Simulation summary

* NaBa4B3N6 [Im-3m]: HSE06 hybrid DFT calculated smallest direct band-gap energy Eg,dir 3.73 eV
* thortveitite-type Ca2As2O7 [C2/m]: r²SCAN+rVV10 calculated bandgap 4.45 eV